{"formula": "Ga3BP4", "sg": "P-4m2", "xc": "LDA", "formation energy from the elements [eV per atom]": -0.2}
{"formula": "Ba4Ga3Si5", "sg": "#156", "xc": "r2SCAN", "formation energy from the elements [eV per atom]": -0.5}
{"formula": "Zr3RuCd2", "sg": "#123", "xc": "PBEsol", "formation energy from the elements [eV per atom]": -0.3}
{"formula": "LaRuAsO", "sg": "P4/nmm", "xc": "vdW-DF-C09", "remark": "doubtful: it includes the strain energy of another functional's geometry", "formation energy from the elements [eV per atom]": -2.0}
{"formula": "CaZnGa3", "sg": "#119", "xc": "HSE06", "formation energy from the elements [eV per atom]": -0.4}
{"formula": "ordered Hf0.8Zr0.2S1.2Se0.8", "sg": "#156", "xc": "BEEF-vdW", "formation energy from the elements [eV per atom]": -1.5}
{"formula": "ordered CaSe0.25S0.5Te0.25", "sg": "#47", "xc": "PBEsol", "formation energy from the elements [eV per atom]": -2.0}
{"formula": "ordered Hf0.5Ti0.5NiSi4", "sg": "#10", "xc": "LDA", "formation energy from the elements [eV per atom]": -0.4}
{"formula": "Zr2TiSe4Te2", "sg": "#12", "xc": "optB86b-vdW", "remark": "doubtful: it includes the strain energy of another functional's geometry", "formation energy from the elements [eV per atom]": -1.1}
{"formula": "In3AlNSb3", "sg": "#38", "xc": "HSE06", "formation energy from the elements [eV per atom]": 0.0}
{"formula": "In4Ni4BiSb3", "sg": "#215", "xc": "LAK", "remark": "doubtful: it includes the strain energy of another functional's geometry", "formation energy from the elements [eV per atom]": -0.1}
{"formula": "double perovskite Ba2YSbO6", "sg": "#225", "xc": "SevenNet-l3i5+D3(BJ) (machine-learned potential)", "formation energy from the elements [eV per atom]": -2.8}
{"formula": "NaAgCdS2", "sg": "#156", "xc": "PBEsol", "formation energy from the elements [eV per atom]": -0.6}
{"formula": "TiMoN2", "sg": "Pnnm", "xc": "PBEsol", "formation energy from the elements [eV per atom]": -1.2}
{"formula": "BaGa4Al3", "sg": "#123", "xc": "HSE06", "formation energy from the elements [eV per atom]": -0.2}
{"formula": "BaNi3Ag2", "sg": "#191", "xc": "vdW-DF2", "formation energy from the elements [eV per atom]": 0.0}
{"formula": "Pb2F2ClBr", "sg": "#99", "xc": "PET-MAD-S 1.6 (machine-learned potential)", "formation energy from the elements [eV per atom]": -2.0}
{"formula": "CsSnCl3", "sg": "#140", "xc": "rSCAN", "remark": "doubtful: it includes the strain energy of another functional's geometry", "formation energy from the elements [eV per atom]": -1.6}
{"formula": "ordered ZnSe0.5Te0.5", "sg": "#59", "xc": "WC", "remark": "doubtful: it includes the strain energy of another functional's geometry", "formation energy from the elements [eV per atom]": -0.3}
{"formula": "Ti2VAl2", "sg": "Amm2", "xc": "optB88-vdW", "remark": "doubtful: it includes the strain energy of another functional's geometry", "formation energy from the elements [eV per atom]": -0.3}
{"formula": "TlIn3H4O4", "sg": "#1", "xc": "vdW-DF-cx", "remark": "doubtful: it includes the strain energy of another functional's geometry", "formation energy from the elements [eV per atom]": -0.7}
{"formula": "GdSF", "sg": "#129", "xc": "vdW-DF2", "formation energy from the elements [eV per atom]": -3.3}
{"formula": "Zr2PtNiGe2", "sg": "#160", "xc": "PBEsol", "formation energy from the elements [eV per atom]": -0.9}
{"formula": "In6AlAs6P", "sg": "#160", "xc": "r2SCAN", "formation energy from the elements [eV per atom]": -0.4}
{"formula": "SnZnSe2", "sg": "P63mc", "xc": "r2SCAN+rVV10", "formation energy from the elements [eV per atom]": -0.5}
{"formula": "TiNbCo10", "sg": "#12", "xc": "r2SCAN", "remark": "doubtful", "formation energy from the elements [eV per atom]": -0.1}
{"formula": "Al5PN2Sb2", "sg": "#44", "xc": "optB86b-vdW", "remark": "doubtful: it includes the strain energy of another functional's geometry", "formation energy from the elements [eV per atom]": -0.4}
{"formula": "IrCu2Al", "sg": "#139", "xc": "LDA", "formation energy from the elements [eV per atom]": -0.3}
{"formula": "HfPt2S2Se4", "sg": "#156", "xc": "HSE06+D3(BJ)", "remark": "doubtful: it includes the strain energy of another functional's geometry", "formation energy from the elements [eV per atom]": -0.9}
{"formula": "ordered SnS0.375Se0.125Te0.5", "sg": "#166", "xc": "rev-vdW-DF2", "formation energy from the elements [eV per atom]": -0.4}
{"formula": "FeCo2Ir6", "sg": "P-31m", "xc": "SevenNet-l3i5 (machine-learned potential)", "remark": "not the ground state", "formation energy from the elements [eV per atom]": 0.0}
{"formula": "RuRhZnSn", "sg": "F-43m", "xc": "RPA@r2SCAN", "formation energy from the elements [eV per atom]": -0.4}